SiBCN (amorphous, 8 at% H, model formula Si28B24N54C8H10), reaction B-C + NH3 → B-NH2 + H-C of one molecule with one B-C bond, at one 1.72 Å bond picked for a low transition state, with the attacked B bonded to 1 N and 2 C, and the leaving C to 4 B at angles of 87°, 109° and 119° to the bond, before the molecule comes by r²SCAN+rVV10 (remark: the glass is a bond-switching model) => q_Bader(attacked B) 1.93 e, net Bader charge on the departing C -2.48 e
BPSG dielectric containing three boron and two phosphorus atoms per 14 silicon atoms (represented by Si28B6P4O75), reaction B-O + NH3 → B-NH2 + H-O of one molecule with one B-O bond, at one 1.38 Å bond picked for a low transition state, with the attacked B bonded to 3 O, and the leaving O to 1 B and 1 P at an angle of 140° to the bond, at the transition state by r²SCAN+rVV10 (remark: the glass is a bond-switching model; other bonds change too) => q_Bader(attacked B) 2.40 e, net Bader charge on the departing O -1.51 e, net Bader charge on the reacting molecule's N -1.47 e, AIM charge on the hydrogen atom being transferred 0.55 e